Simulation summary

r2SCAN run on Rh3Ca2As2 [C2/m, No. 12] finished: color coordinate L* = 73, a* value = 1, CIELAB b* = 1, chroma C* = 1
r2SCAN run on Ru6MoSc5 [Immm, No. 71] finished: color coordinate L* = 78, a* value = 0.00, CIELAB b* = 1, chroma C* = 1
r2SCAN run on Pd3MgSc4 [P4/mmm, No. 123] finished: color coordinate L* = 68, a* value = 4, CIELAB b* = 5, chroma C* = 7
r2SCAN run on SnGaCa4 [C2/c, No. 15] finished: color coordinate L* = 77, a* value = -4, CIELAB b* = 4, chroma C* = 5